{"formula": "I-42d CuGaSe2(101) on I4/mmm Ba2ZnN2(110)", "xc": "r²SCAN+rVV10 with HSE06 band edges", "valence band offset of CuGaSe2 with respect to Ba2ZnN2 [eV]": 0.31, "conduction band offset of CuGaSe2 with respect to Ba2ZnN2 [eV]": 0.49}
{"formula": "Ba3Nb2O8(01-12)/InGaAs2(100) [zincblende (110)] heterojunction", "xc": "r²SCAN+rVV10 with HSE06 band edges", "valence band offset of Ba3Nb2O8 with respect to InGaAs2 [eV]": -3.47, "conduction band offset of Ba3Nb2O8 with respect to InGaAs2 [eV]": 2.16}
{"formula": "Fm-3m VH2(111) on R-3c LaAlO3(0001)", "xc": "r²SCAN+rVV10", "minimum atom–atom distance between film and substrate [angstrom]": 2.11, "dipole-induced potential shift at the interface [eV]": 2.14}
{"formula": "AlxGa1−xAs (x = 0.375)/In0.0625Al0.1875Ga0.75As heterojunction, strained to GaAs (001)", "xc": "HSE06 + spin-orbit coupling", "conduction band offset of In0.0625Al0.1875Ga0.75As with respect to Al0.375Ga0.625As [eV]": -0.223, "valence band offset of Al0.375Ga0.625As with respect to In0.0625Al0.1875Ga0.75As [eV]": -0.133, "calculated bandgap of Al0.375Ga0.625As [eV]": 1.812, "calculated bandgap of In0.0625Al0.1875Ga0.75As [eV]": 1.456}
{"formula": "β-W(110)/RuAl(110) interface", "xc": "r²SCAN+rVV10", "work of separation (WoS) [J/m2]": 4.98, "minimum atom–atom distance between film and substrate [angstrom]": 2.40, "work function difference (W minus RuAl) [eV]": -0.10}
{"formula": "V2B3 on F-terminated diamond(111)", "xc": "r²SCAN", "interfacial energy σ [J/m2]": -2.19}
{"formula": "trigonal GeO2(10-10)/Ag(111) interface", "xc": "r²SCAN+rVV10", "remark": "an idealized interface; this method failed its lab check", "inverse interfacial capacitance density at fixed ionic positions [m²/F]": -2.5, "interface contribution to EOT (frozen ions) [angstrom]": -0.9}
{"formula": "Pt3Pb/Ge(110)", "xc": "r²SCAN", "interfacial energy σ [J/m2]": -1.04}
{"formula": "Pm-3n V3Sn(100) on I4/mmm Ca4Bi2O(001)", "xc": "r²SCAN+rVV10 with HSE06 band edges", "remark": "this method failed a lab check: a barrier's change between two metals on one substrate", "barrier height ΦBn [eV]": 1.43, "barrier height ΦBp [eV]": -0.51}
{"formula": "KTaxNb1−xO3 (x = 0.25)/LaGaxSc1−xO3 (x = 0.5) heterojunction, strained to KTa0.25Nb0.75O3 (001)", "xc": "a dielectric-dependent hybrid + spin-orbit coupling", "remark": "this method failed a lab check: barrier for electrons", "conduction band offset of LaGa0.5Sc0.5O3 with respect to KTa0.25Nb0.75O3 [eV]": 3.402}
{"formula": "Immm Ti3B4(001) on F-43m ScPtSb(110)", "xc": "r²SCAN+rVV10", "minimum atom–atom distance between film and substrate [angstrom]": 2.58, "dipole-induced potential shift at the interface [eV]": -0.03}
{"formula": "SrF2(110)/Nb(110) interface", "xc": "r²SCAN+rVV10", "remark": "this method missed its lab check", "cross-plane DC dielectric constant of the film": 6.42}
{"formula": "I41/a CaWO4(001) on P21/c Sr2B2O5(001)", "xc": "r²SCAN+rVV10", "work of separation (WoS) [J/m2]": 0.78, "minimum atom–atom distance between film and substrate [angstrom]": 2.21, "dipole-induced potential shift at the interface [eV]": 1.23}
{"formula": "P42/mnm SnO2(101) on P63/mmc WS2(0001)", "xc": "r²SCAN+rVV10", "work of separation (WoS) [J/m2]": 0.43, "minimum atom–atom distance between film and substrate [angstrom]": 2.86, "dipole-induced potential shift at the interface [eV]": 0.51}
{"formula": "PbZrO3(001) (distorted by relaxation)/TiN(100) interface", "xc": "r²SCAN+rVV10", "remark": "carriers leaked into the film; an idealized interface; this method failed its lab check", "inverse interfacial capacitance density at fixed ionic positions [m²/F]": -0.1, "interface contribution to EOT (frozen ions) [angstrom]": 0.0}
{"formula": "MgAg(110)/YOF(0001) interface", "xc": "r²SCAN+rVV10", "minimum atom–atom distance between film and substrate [angstrom]": 2.05, "dipole-induced potential shift at the interface [eV]": 1.06}